DFT results

With RPBE-D3//r²SCAN+rVV10, we obtain for CH4 on α-cristobalite SiO2 (101) with 4.9 F per square nanometre (molecular adsorption, coverage 0.61 nm⁻²) (remark: not checked against measurements) a ΔE_ads (negative means binding) of -0.16 eV.
With RPA@PBEsol//r²SCAN+rVV10, we obtain for AlMe2Cl adsorbed on Si(100)-(2×1), with one OH and one H on each dimer, and every OH on the same side of the row (molecular adsorption, coverage 0.85 nm⁻²) (remark: not checked against measurements; counts from the monomer, though the vapour can be largely dimers) a ΔE_ads (negative means binding) of -1.42 eV.
Calculations on BF3 adsorbed on chlorinated monoclinic HfO2(-111), with 2.3 terminal Cl and 6.9 bridging Cl per nm² (coverage 0.76 per nm², intact) with rev-vdW-DF2//r²SCAN+rVV10 (remark: not checked against measurements) yield a ΔE_ads (negative means binding) of -0.24 eV.